Computed values

compound  symmetry  theory  result
hexagonal CuSi₂Sr₂Zn  P6̄m2  DFT (PBEsol)  minimum eigenvalue of the electron-phonon resistivity tensor ρe-ph at 300 K 12.51 μΩ·cm; maximum-to-minimum directional resistivity ratio 283.23; electron-phonon resistivity at 77 K in the Ziman approximation 2.42 μΩ·cm; phonon-limited TCR at 300 K 0.38 % per K; electron mean free time in the Drude model at 300 K 20.2 fs; plasma frequency (PBEsol) 3.60 eV
tetragonal H₂HgY₂  I4/mmm  r2SCAN meta-GGA  minimum eigenvalue of the electron-phonon resistivity tensor ρe-ph at 300 K 25.13 μΩ·cm
tetragonal LaTh₂  I4/mmm  DFT (PBEsol)  minimum eigenvalue of the electron-phonon resistivity tensor ρe-ph at 300 K 30.10 μΩ·cm; maximum-to-minimum directional resistivity ratio 1.07; electron-phonon resistivity at 77 K in the Ziman approximation 6.95 μΩ·cm; phonon-limited TCR at 300 K 0.339 % per K; electron mean free time in the Drude model at 300 K 4.0 fs; plasma frequency (PBEsol) 6.28 eV
tetragonal ordered CaMg₀.₅Cd₀.₅  P4/mmm  DFT (PBEsol)  minimum eigenvalue of the electron-phonon resistivity tensor ρe-ph at 300 K 12.55 μΩ·cm; maximum-to-minimum directional resistivity ratio 1.02; electron-phonon resistivity at 77 K in the Ziman approximation 2.46 μΩ·cm; phonon-limited TCR at 300 K 0.35 % per K; electron mean free time in the Drude model at 300 K 13.2 fs; plasma frequency (PBEsol) 5.42 eV
D019 GaTi₃  P6₃/mmc  r2SCAN meta-GGA  minimum eigenvalue of the electron-phonon resistivity tensor ρe-ph at 300 K 29.13 μΩ·cm
cubic Al₂Y  Fd3̄m  DFT (PBEsol)  minimum eigenvalue of the electron-phonon resistivity tensor ρe-ph at 300 K 34.70 μΩ·cm; maximum-to-minimum directional resistivity ratio 1.00; electrical resistivity of a square nanowire 8 nm wide at 300 K 57.8 μΩ·cm
LaGa4  I4/mmm  DFT (PBEsol)  minimum eigenvalue of the electron-phonon resistivity tensor ρe-ph at 300 K 18.42 μΩ·cm; maximum-to-minimum directional resistivity ratio 2.83; electron-phonon resistivity at 77 K in the Ziman approximation 4.85 μΩ·cm; phonon-limited TCR at 300 K 0.35 % per K; electron mean free time in the Drude model at 300 K 8.2 fs; plasma frequency (PBEsol) 5.04 eV
rhombohedral C₃SnTi₄  R3̄m  DFT (PBEsol)  minimum eigenvalue of the electron-phonon resistivity tensor ρe-ph at 300 K 17.91 μΩ·cm; maximum-to-minimum directional resistivity ratio 1.97; electron-phonon resistivity at 77 K in the Ziman approximation 1.76 μΩ·cm; phonon-limited TCR at 300 K 0.46 % per K; electron mean free time in the Drude model at 300 K 18.2 fs; plasma frequency (PBEsol) 3.54 eV
hexagonal ordered Sr₀.₅Ca₀.₅NiP  P6₃/mmc  r2SCAN meta-GGA  minimum eigenvalue of the electron-phonon resistivity tensor ρe-ph at 300 K 12.14 μΩ·cm; maximum-to-minimum directional resistivity ratio 88.19; ρph(77 K) from Ziman's formula with r2SCAN 2.29 μΩ·cm; temperature coefficient of resistivity (TCR) due to electron-phonon scattering at 300 K, calculated with r2SCAN 0.38 % per K; electron transport lifetime τtr at 300 K (Drude model, r2SCAN) 12.9 fs; r2SCAN plasma frequency 4.58 eV
hexagonal IrLi₃Pd₂  P6̄m2  DFT (PBEsol)  minimum eigenvalue of the electron-phonon resistivity tensor ρe-ph at 300 K 3.67 μΩ·cm; maximum-to-minimum directional resistivity ratio 38.22; electron-phonon resistivity at 77 K in the Ziman approximation 0.93 μΩ·cm; electron mean free time in the Drude model at 300 K 22.0 fs; plasma frequency (PBEsol) 6.40 eV; electrical resistivity of a square nanowire 8 nm wide at 300 K 8.3 μΩ·cm
NaCl-type InTe  -  r2SCAN meta-GGA  minimum eigenvalue of the electron-phonon resistivity tensor ρe-ph at 300 K 24.70 μΩ·cm; maximum-to-minimum directional resistivity ratio 1.00; ρph(77 K) from Ziman's formula with r2SCAN 5.49 μΩ·cm; temperature coefficient of resistivity (TCR) due to electron-phonon scattering at 300 K, calculated with r2SCAN 0.34 % per K; electron transport lifetime τtr at 300 K (Drude model, r2SCAN) 4.5 fs; r2SCAN plasma frequency 6.62 eV
hexagonal NSc₂Se  P6₃/mmc  DFT (PBEsol)  minimum eigenvalue of the electron-phonon resistivity tensor ρe-ph at 300 K 19.71 μΩ·cm; maximum-to-minimum directional resistivity ratio 16.89; electron-phonon resistivity at 77 K in the Ziman approximation 1.78 μΩ·cm; phonon-limited TCR at 300 K 0.44 % per K; electron mean free time in the Drude model at 300 K 13.3 fs; plasma frequency (PBEsol) 3.58 eV
orthorhombic Al₂Ba₃Ge₂  Immm  DFT (PBEsol)  minimum eigenvalue of the electron-phonon resistivity tensor ρe-ph at 300 K 46.86 μΩ·cm; maximum-to-minimum directional resistivity ratio 25.09; electron-phonon resistivity at 77 K in the Ziman approximation 19.42 μΩ·cm; phonon-limited TCR at 300 K 0.35 % per K; electron mean free time in the Drude model at 300 K 10.6 fs; plasma frequency (PBEsol) 2.12 eV
tetragonal BaLiSn₃  I4mm  DFT (PBEsol)  minimum eigenvalue of the electron-phonon resistivity tensor ρe-ph at 300 K 20.23 μΩ·cm; maximum-to-minimum directional resistivity ratio 12.10; electron-phonon resistivity at 77 K in the Ziman approximation 6.53 μΩ·cm; phonon-limited TCR at 300 K 0.34 % per K; electron mean free time in the Drude model at 300 K 8.2 fs; plasma frequency (PBEsol) 4.52 eV
hexagonal CuSi₃Y₂  P6̄m2  DFT (PBEsol)  minimum eigenvalue of the electron-phonon resistivity tensor ρe-ph at 300 K 16.18 μΩ·cm; maximum-to-minimum directional resistivity ratio 4.04; electron-phonon resistivity at 77 K in the Ziman approximation 2.68 μΩ·cm; phonon-limited TCR at 300 K 0.39 % per K; electron mean free time in the Drude model at 300 K 11.0 fs; plasma frequency (PBEsol) 4.54 eV
tetragonal Al₃LaPd  I4mm  DFT (PBEsol)  minimum eigenvalue of the electron-phonon resistivity tensor ρe-ph at 300 K 23.23 μΩ·cm; maximum-to-minimum directional resistivity ratio 1.47; electron-phonon resistivity at 77 K in the Ziman approximation 4.21 μΩ·cm; phonon-limited TCR at 300 K 0.37 % per K; electron mean free time in the Drude model at 300 K 10.5 fs; plasma frequency (PBEsol) 4.24 eV